DFT results

[PBE] ordered EuHf0.5Zr0.5O3 in Fm-3m, No. 225: E_form = -3.2 eV/atom
[r2SCAN+U] FeOsO4 in Pnc2, No. 30: E_form = -1.4 eV/atom
[r2SCAN] Na3AuO in Pm-3m, No. 221: E_form = -0.9 eV/atom
[PBE] PbO2 in Fm-3m, No. 225: E_form = -0.7 eV/atom; vs experiment: PbO2 (tetragonal, P42/mnm): formation enthalpy -277.4 kJ/mol, or -0.9584 eV/atom (298 K)
[r2SCAN] Li2Bi2Ta2O9 in Pbam, No. 55: E_form = -2.2 eV/atom
[r2SCAN] BaMn2Si2 in I4/mmm, No. 139: E_form = -0.4 eV/atom
[r2SCAN+D4] As3PO2S4 in P2_1/m, No. 11: E_form = -0.7 eV/atom
[r2SCAN] Li10Mn8Ni9Ge9 in Imm2, No. 44: E_form = -0.3 eV/atom
[r2SCAN] Li2AgF4 in C2/c: E_form = -2.3 eV/atom
[r2SCAN] Cs3Ca2Br4Cl3 in I4/mmm, No. 139: E_form = -2.3 eV/atom
[PBE] CaSeO4 in I4_1/a, No. 88: E_form = -1.6 eV/atom; vs experiment: CaSeO4 (phase not stated): formation enthalpy -1120 kJ/mol
[r2SCAN+rVV10] Li4TeO5 in I4/m, No. 87: E_form = -1.9 eV/atom